Within PBE, Ta3Ti3C4Si2 (space group No. 156) (+0.8% isotropic strain within the (0001) plane) is found to have an average DOS within approximately ±0.4 eV of the Fermi level of 0.377 states/eV per atom, a strain energy E_s of 1.677 meV per atom and a mean in-plane normal stress in the tension-positive convention of 2.715 GPa.

Within r2SCAN, VHfN2 (space group No. 123) (spin polarization neglected) is found to have an average DOS within approximately ±0.4 eV of the Fermi level of 0.728 states/eV per atom and a relative energy vs. FM start of 468.3 meV per V atom.

Within PBEsol, Ni6Ir2GeSi7 (space group No. 6) (+1% isotropic strain within the (001) plane) is found to have an average DOS within approximately ±0.4 eV of the Fermi level of 0.270 states/eV per atom, a strain energy E_s of 2.218 meV per atom and a mean in-plane normal stress in the tension-positive convention of 2.834 GPa.

Ti8N5 (space group No. 115) was studied in PBEsol, where its average DOS within approximately ±0.4 eV of the Fermi level equals 0.548 states/eV per atom.

Within PBE, Cr4MgS8 (space group No. 160) (+4.5% [11-20] uniaxial strain) is found to have an average DOS within approximately ±0.4 eV of the Fermi level of 0.410 states/eV per atom, a spin polarisation of the electronic states near the Fermi level of 88.32 %, a maximum local spin moment of 2.770 Bohr magnetons, a strain energy E_s of 8.280 meV per atom and a σ (uniaxial, tension positive) of 3.084 GPa.

Within PBE+D3(BJ), ReMo3S8 (space group No. 25) (+0.5% [100] uniaxial strain) is found to have an average DOS within approximately ±0.4 eV of the Fermi level of 0.246 states/eV per atom, a strain energy E_s of 0.188 meV per atom and a σ (uniaxial, tension positive) of 0.869 GPa.

Within PBE, ZnHgMg2O4 (space group No. 99) (ordered P4mm structure with 57% unlike-atom pairs) (remark: doubtful) is found to have an average DOS within approximately ±0.4 eV of the Fermi level of 0.049 states/eV per atom.

Within PBEsol, Au2PdIn3Sn6 (space group Cm) (+0.75% biaxial strain in the (100) plane) is found to have an average DOS within approximately ±0.4 eV of the Fermi level of 0.430 states/eV per atom, a strain energy E_s of 0.485 meV per atom and a mean in-plane normal stress in the tension-positive convention of 0.437 GPa.

Al3Pd5 (space group No. 55) (+1.5% isotropic strain within the (010) plane) was studied in PBE, where its average DOS within approximately ±0.4 eV of the Fermi level equals 0.329 states/eV per atom.

Within GFN1-xTB (tight binding), GeSi7C7Sn (space group No. 156) (-1% [0001] uniaxial strain) is found to have an average DOS within approximately ±0.4 eV of the Fermi level of 0.043 states/eV per atom, a strain energy E_s of 1.089 meV per atom and a σ (uniaxial, tension positive) of -3.254 GPa.

Within PBEsol, Nb2Mo2S3Se5 (space group P3m1) (remark: doubtful) is found to have an average DOS within approximately ±0.4 eV of the Fermi level of 0.378 states/eV per atom.

Mo2WTaSe8 (space group No. 8) (+2.25% [010] uniaxial strain, lateral dimensions fixed) was studied in LDA (remark: doubtful), where its average DOS within approximately ±0.4 eV of the Fermi level equals 0.265 states/eV per atom.

GaFe3Zr2 (space group No. 194) (+1.6% isotropic strain within the (10-10) plane) was studied in PBEsol, where its average DOS within approximately ±0.4 eV of the Fermi level equals 0.725 states/eV per atom, its spin polarisation of the electronic states near the Fermi level equals 1.98 %, its maximum local spin moment equals 1.578 Bohr magnetons, its strain energy E_s equals 7.077 meV per atom and its mean in-plane normal stress in the tension-positive convention equals 4.863 GPa.

Zr2VY (space group No. 156) (lattice parameters set to YHfZr2 values) was studied in LDA, where its average DOS within approximately ±0.4 eV of the Fermi level equals 1.486 states/eV per atom, its spin polarisation of the electronic states near the Fermi level equals 6.21 % and its maximum local spin moment equals 1.359 Bohr magnetons.

Within r2SCAN, Ta3Si (space group No. 86) is found to have an average DOS within approximately ±0.4 eV of the Fermi level of 0.542 states/eV per atom.

Within PBEsol, W2ThLaB8 (space group No. 38) (-0.75% isotropic strain within the (001) plane) is found to have an average DOS within approximately ±0.4 eV of the Fermi level of 0.230 states/eV per atom, a strain energy E_s of 2.105 meV per atom and a mean in-plane normal stress in the tension-positive convention of -4.156 GPa.

GeSi5C5Sn (space group No. 6) (-2% isotropic strain within the (001) plane) was studied in PBE+D3(BJ), where its average DOS within approximately ±0.4 eV of the Fermi level equals 0.126 states/eV per atom, its strain energy E_s equals 10.40 meV per atom and its mean in-plane normal stress in the tension-positive convention equals -6.660 GPa.

Zr2CN (space group No. 69) was studied in LDA (VWN), where its average DOS within approximately ±0.4 eV of the Fermi level equals 0.236 states/eV per atom.

Within PBEsol, FeLi2P2Te6 (space group No. 149) (remark: doubtful) is found to have an average DOS within approximately ±0.4 eV of the Fermi level of 0.310 states/eV per atom.

Within PBEsol, NiCoSSe (space group No. 187) is found to have an average DOS within approximately ±0.4 eV of the Fermi level of 0.861 states/eV per atom.

Within r2SCAN, Al5InN5As (space group No. 156) is found to have an average DOS within approximately ±0.4 eV of the Fermi level of 0.089 states/eV per atom.

Within r2SCAN+rVV10, Al12Ta (space group No. 204) is found to have an average DOS within approximately ±0.4 eV of the Fermi level of 0.441 states/eV per atom.

V2ZrH4 (space group No. 88) was studied in PBE, where its average DOS within approximately ±0.4 eV of the Fermi level equals 0.512 states/eV per atom.

Within PBE, NbW3S7Se (space group P3m1) is found to have an average DOS within approximately ±0.4 eV of the Fermi level of 0.190 states/eV per atom.